Computed values

trigonal Ag2NiAl3 (space group P3m1, trigonal) | r2SCAN (remark: doubtful) | density of states within about 0.2 eV of the Fermi energy 0.341 states/eV per atom
TaW2BC (space group Pmc21) | HSE06 (remark: doubtful: it includes the strain energy of another functional's geometry) | E_f 0.0 eV atom⁻¹
monoclinic Ba3Bi2P4 (space group C2/c, monoclinic) | LC-ωPBE | computed smallest valence-to-conduction band gap at the same k-point 5.821 eV
tetragonal Rb2PbBr2I2 (space group I4/mmm, tetragonal) | HSEsol | computed smallest valence-to-conduction band gap at the same k-point 2.603 eV | directionally averaged hole effective mass (harmonic mean) 0.316 m0
NaMnSb2 (space group P4/nmm) | EV93 | density of states within about 0.2 eV of the Fermi energy 0.618 states/eV per atom | largest on-site spin moment 3.738 μB
In2CS (space group I-42d) | LDA | directionally averaged hole effective mass (harmonic mean) 0.187 m0
ScPt2Zn (space group P4/mmm) | HSE06 | density of states within about 0.2 eV of the Fermi energy 0.194 states/eV per atom
trigonal Ti2N2O (space group P-3m1, trigonal) | TM | E_f -1.8 eV atom⁻¹
tetragonal Fe2Co4AlIn (space group P4/nmm, tetragonal) | SevenNet-l3i5 (machine-learned potential) (remark: without LO-TO splitting) | maximum zone-center phonon frequency (no LO-TO splitting) 325 cm⁻¹
trigonal Ga3AlSbAs3 (space group P3m1, trigonal) | GFN1-xTB (tight binding) | volume per atom 25 Å³/atom
monoclinic MoSeTe (space group C2/m, monoclinic) | r²SCAN+D3(BJ) | D_calc 7.144 g/cm3 | mean nearest-neighbor separation 2.605 Å | lattice parameter a 14.79 Å | unit cell dimension b 3.334 Å | unit-cell edge length c 6.279 Å | β angle of the conventional unit cell 114.7 degrees
trigonal Ru2Ga2Ge (space group P-3m1, trigonal), on the lattice of Co2Ga2Ge | r2SCAN | computed band gap E_g 0.0 eV